TiN (100), bare, reaction Mo(cht)(CO)3 → C10H7MoO3* + H* (by C-H scission, on the surface's metal atoms; Mo(cht)(CO)3 = tricarbonyl(cycloheptatriene)molybdenum) at a full inhibitor layer of acetylacetone (enol) (bound by Hacac → C5H7O2* + ½ H2; 3.4 per nm²), supercell area 1.78 nm², p_gas = 10 Pa; transition-state theory on rev-vdW-DF2//r2SCAN+rVV10 (remark: not checked against measurements; from a constrained structure, not a true saddle; its electronic state is in doubt; with estimated vibrations); log10 of the rate constant of the reaction from the adsorbed state in s⁻¹ (250 °C) -37.0